* vapor-phase protonolysis of Ti(CH3CH(CH3)O)4 with HCOOH, yielding Ti(CH3CH(CH3)O)3(HCOO) + CH3CH(CH3)OH: ωB97X-D3(BJ) r(Ti–O) for the bond formed in the first product 1.99 Å, Mayer's bond order for the new titanium-oxygen bond in the first-listed product 0.88, first product's Hirshfeld charge on titanium 0.61 e, length of the new hydrogen–oxygen bond in the second reaction product 0.96 Å, H-O Mayer BO (bond formed, product 2) 0.98